Calculated properties

Compound & Space group & System & Functional & Work function [eV] \\
\hline
(100) RhZrMg$_2$ surface & I4/mmm, No. 139 & 6.4 Å film & PBEsol & 3.73 \\
(10$\bar{1}$0) Zr$_3$Hf$_2$N$_4$ surface & P$\bar{3}$m1, No. 164 & 8.3 Å film & r2SCAN & 3.59 \\
SrAu6Ge & R-3m & (11-20) surface, 6.9 Å film & PBEsol & 4.63 \\
(100) AuCoBaP surface & P4/nmm, No. 129 & 7.6 Å film & LDA & 3.55 \\
BaAuO2 & P63/mmc & (11-20) surface, 8.4 Å film & r2SCAN+D3(BJ) & 4.60 \\
WZrSi & - & film, in (001) orientation,, about 8 Å thick (on the ordered crystal's own axes) & vdW-DF-cx & 3.92 \\
Pt$_4$Co & - & film, in (10$\bar{1}$1) orientation,, about 7 Å thick ({733} on the underlying cubic axes), with Ni for the outermost Pt & PBEsol & 5.31 \\
Pt$_5$Ti & - & film, in (100) orientation,, about 10 Å thick & vdW-DF-cx & 4.95 \\